Computed values

At the r²SCAN level, amorphous Si0.59B0.41O0.68N0.74 (remark: a learned potential made the glass) shows a total dielectric constant (electronic + ionic) of 5.37.
According to r²SCAN with HSE06's shift, amorphous Al0.38Y0.32Si0.3O1.35N0.2 (remark: a learned potential made the glass) has a calculated band gap energy by the Tauc method of 5.09 eV and a n (λ = 633 nm) of 1.793.
According to r²SCAN+rVV10, amorphous La2O3–TiO2–HfO2 (35.1 mol% La2O3, 41.9 mol% TiO2, 23 mol% HfO2) (remark: a learned potential made the glass) has a mass density of 6.126 g/cm^3, a Young's modulus E of 95.3 GPa, an avg. CN of cations of 6.41, an average bond length of 2.284 Å and a formation energy E_f of -3.66 eV per atom.
According to r²SCAN+rVV10, amorphous Al2O3–HfO2–La2O3 (27.4 mol% Al2O3, 51.9 mol% HfO2, 20.7 mol% La2O3) (remark: a learned potential made the glass) has a mass density of 6.444 g/cm^3, a Young's modulus E of 112 GPa, an avg. CN of cations of 5.80, an average bond length of 2.164 Å and a formation energy E_f of -3.57 eV per atom.
According to r²SCAN+rVV10, amorphous La0.85Al0.09Si0.06O1.15N0.25 (remark: a learned potential made the glass) has a mass density of 6.001 g/cm^3, a Young's modulus E of 80.7 GPa, an avg. CN of cations of 5.91, an average bond length of 2.401 Å and a formation energy E_f of -3.19 eV per atom.
At the r²SCAN+rVV10 level, amorphous Al2O3–Ta2O5–HfO2–SiO2 (20.1 mol% Al2O3, 18.8 mol% Ta2O5, 34.7 mol% HfO2, 26.4 mol% SiO2) (remark: a learned potential made the glass) shows a mass density of 6.021 g/cm^3, a Young's modulus E of 104 GPa, an avg. CN of cations of 5.13, an average bond length of 1.914 Å and a formation energy E_f of -3.21 eV per atom.
At the r²SCAN+rVV10 level, amorphous In2O3-ZnO (molar ratio 88.7:11.3) (remark: a learned potential made the glass) shows a mass density of 6.791 g/cm^3, a Young's modulus E of 109 GPa, an avg. CN of cations of 5.49, an average bond length of 2.152 Å and a formation energy E_f of -1.76 eV per atom.
According to r²SCAN+rVV10, amorphous As34Se66 (remark: a learned potential made the glass) has a mass density of 4.346 g/cm^3, a Young's modulus E of 13.6 GPa, an average atomic coordination of 2.34, an average bond length of 2.418 Å and a formation energy E_f of -0.0188 eV per atom.